Sr2La4As3N2 (space group I4/mmm, #139) by r²SCAN+rVV10 → number of 4p electrons per arsenic atom in filled states 4.2, DOS-weighted average of E − E_F over occupied As 4p states -2.32 eV, number of 2p electrons per nitrogen atom in filled states 4.0, DOS-weighted average of E − E_F over occupied N 2p states -2.66 eV
MgFeGe2O6 (space group P2_1/c, #14) by r²SCAN+U → number of 3d electrons per iron atom in filled states 6.2, iron 3d band centre (filled states only, valence band top at zero) -3.25 eV, number of 4s electrons per germanium atom in filled states 0.5, germanium 4s band centre (filled states only, valence band top at zero) -9.43 eV, number of 4p electrons per germanium atom in filled states 1.0, germanium 4p band centre (filled states only, valence band top at zero) -6.31 eV